At the GGA-PBEsol level, TaNbIr2 (P4/mmm) (+1.6% biaxial strain in the (001) plane, other dimensions held) shows a mean NN distance of 2.803 Å, a smallest first-neighbour distance of tantalum of 2.798 Å and a d_max from Ta to its first coordination shell of 2.893 Å.

According to PBE+D3(BJ), a 2D form of SSe2Sn2Te has a mean NN distance of 2.733 Å, a thickness between the outermost atoms of 9.521 Å, an a-axis lattice constant of 3.837 Å and an average distance from the Sn site to its 6 nearest neighbors of 2.757 Å.

According to GGA-PBE, O9Pb3Ti2Zr (P4mm) (biaxially strained by +2.4% in the (100) plane, cell otherwise fixed) has a mean NN distance of 2.037 Å, a smallest first-neighbour distance of oxygen of 1.728 Å and a d_max from O to its first coordination shell of 2.113 Å.

According to GGA-PBEsol, Fe3Pt2Pd3Ag4 (P2/m) (on the lattice of Fe3Pt2Pd3Ni4) has a mean NN distance of 2.584 Å and an average distance from the Ag site to its 12 nearest neighbors of 2.620 Å.

According to DFT-LDA, Ag4CdGaLa2 (R-3m) (remark: doubtful) has a mean NN distance of 2.885 Å.

According to GGA-PBEsol, AlCuNi6 (P4/mmm) (applied [001]–[110] shear of +5.4%) has a mean NN distance of 2.426 Å, a smallest first-neighbour distance of copper of 2.421 Å and a d_max from Cu to its first coordination shell of 2.516 Å.

At the GGA-PBE level, zincblende AsGa (F-43m) (biaxially strained by +1.5% in the (110) plane, cell otherwise fixed) shows a mean NN distance of 2.508 Å, a smallest first-neighbour distance of arsenic of 2.508 Å and a d_max from As to its first coordination shell of 2.520 Å.

According to GGA-PBE, a 2D form of AlBi2SbTe6 has a mean NN distance of 2.928 Å, a thickness between the outermost atoms of 7.348 Å, an a-axis lattice constant of 4.282 Å, a cell length b of 7.514 Å and an average distance from the Al site to its 6 nearest neighbors of 2.895 Å.

According to GGA-PBE, AlAs (Fm-3m) (fixed SnAs cell) has a mean NN distance of 2.902 Å and an average distance from the Al site to its 6 nearest neighbors of 2.902 Å.

At the GGA-PBEsol level, a 2D form of GeSb2SeTe3 (under an in-plane biaxial strain of +4%) shows a mean NN distance of 2.937 Å, a thickness between the outermost atoms of 10.45 Å, a smallest first-neighbour distance of antimony of 3.000 Å and a d_max from Sb to its first coordination shell of 3.167 Å.

At the GGA-PBEsol level, FeLaO3 (Pnma) (biaxially strained by +2.25% in the (010) plane, cell otherwise fixed) shows a mean NN distance of 2.061 Å, a smallest first-neighbour distance of iron of 1.940 Å and a d_max from Fe to its first coordination shell of 1.985 Å.

At the GGA-PBEsol level, Ga2InPSb2 (Imm2) (+2.4% uniaxial deformation along [100], cell otherwise fixed) shows a mean NN distance of 2.582 Å, a smallest first-neighbour distance of indium of 2.587 Å and a d_max from In to its first coordination shell of 2.794 Å.

At the GGA-PBEsol level, a 2D form of BaO4Sn3 (fixed PbSn3O4 cell) shows a mean NN distance of 2.175 Å, a thickness between the outermost atoms of 2.588 Å and an average distance from the Ba site to its 4 nearest neighbors of 2.479 Å.

At the GGA-PBEsol level, As2B3N2Sb (P3m1) (fixed B3AlN2As2 cell) shows a mean NN distance of 1.731 Å and an average distance from the Sb site to its 3 nearest neighbors of 2.163 Å.

According to GGA-PBEsol, NiRu (P4/mmm) (on the lattice of NiFe) has a mean NN distance of 2.475 Å and an average distance from the Ru site to its 12 nearest neighbors of 2.480 Å.

According to DFT-LDA, a 2D form of HfS2 has a mean NN distance of 2.511 Å, a thickness between the outermost atoms of 2.877 Å, an a-axis lattice constant of 3.564 Å and an average distance from the Hf site to its 6 nearest neighbors of 2.511 Å.